Simulation summary

Within HSE06 hybrid DFT, Bi2CdS4 (#12) (after r2SCAN+rVV10 structural relaxation) is found to have a theoretical energy band gap of 2.0 eV. Cs2AgF4 (#64) was studied in HSE06+D3, where its local spin moment on Ag equals 0.61 Bohr magnetons.